DFT results

| Crystal | System | experiment | Theory | Remark | Result |
|---|---|---|---|---|---|
| crystalline Hf$_3$TaC$_4$ in contact with amorphous Al$_2$O$_3$, with 2 O/nm² at the interface | - | - | r2SCAN with HSE06 band edges | a learned potential made the glass; doubtful | p-type Schottky barrier 2.933 eV |
| GaAs(110)/AlInP$_2$(112) [zincblende (110)] interface, fit 2 | - | the interface of GaAs with In0.5Al0.5P: valence band offset = 0.62 eV (GaAs's edge is the higher), conduction band offset = 0.31 eV (In0.5Al0.5P's edge is the higher) | r2SCAN+rVV10 with HSE06 band edges | not checked against measurements | valence band step from the substrate to the film 0.72 eV; conduction band step from the substrate to the film -0.16 eV |
| amorphous AlHoO3 on monolayer MoSe2 | - | - | dielectric-dependent PBE0 | a learned potential made the glass; this method failed its lab check; 4f levels left out | calculated insulator band gap 6.370 eV |
| P-4m2 AlGaAs2(001) [zincblende (100)] on P42/nmc HfO2(001) | - | - | r2SCAN+rVV10 with HSE06 band edges | - | valence band step from the substrate to the film 4.45 eV; conduction band step from the substrate to the film -0.10 eV |
| In$_{0.75}$Al$_{0.25}$P/Al$_{0.6875}$Ga$_{0.3125}$As$_{0.3125}$P$_{0.6875}$ heterojunction, pseudomorphic on GaAs(001) | - | - | HSE06+SOC | - | conduction band step from the first layer to the second layer -0.227 eV; valence band step from the second layer to the first layer 0.070 eV; calculated band gap E$_g$ of the first layer 2.002 eV; calculated band gap E$_g$ of the second layer 1.846 eV |
| Ga- or In-site Cd at the In$_{0.25}$Ga$_{0.75}$N-on-GaN(0001) interface | 2.85·10¹⁴ at./cm² | - | HSE06 | a nearly equal site gives another shift | energy for Ga-site substitution in the GaN interior with respect to the main interfacial site 0.21 eV; energy change on moving the impurity from the main interface site to the Ga site in the first atomic layer of GaN 0.01 eV; E(In site, 2nd In$_{0.25}$Ga$_{0.75}$N atomic layer) − E(main interface site) 0.00 eV; energy for In-site substitution in the In$_{0.25}$Ga$_{0.75}$N interior with respect to the main interfacial site -0.05 eV |
| B substituting for Si at the TiSi(010)/Si(110) interface | 1.59·10¹⁴ at./cm² | - | r2SCAN | the contact is strongly strained; an idealized interface; this method failed its lab check | site energy w.r.t. the main interface site (substitutional, bulk-like Si) 1.32 eV; energy on the substitutional site in the fifth atomic layer of Si relative to the main interface site 1.12 eV; energy for Si-site substitution in the third atomic layer of Si with respect to the main interfacial site 0.80 eV; E(Si site, 1st atomic layer of Si) − E(main interface site) 0.35 eV; energy change on moving the impurity from the main interface site to the Si site in the first atomic layer of TiSi 0.00 eV; E(Si site, 2nd TiSi atomic layer) − E(main interface site) 0.23 eV |
| FeCo(110) contact to SrTiN$_2$(001) | - | - | r2SCAN+rVV10 with HSE06 band edges | this method failed a lab check: a barrier's change between two metals on one substrate | n-type Schottky barrier 0.48 eV; p-type Schottky barrier 1.43 eV |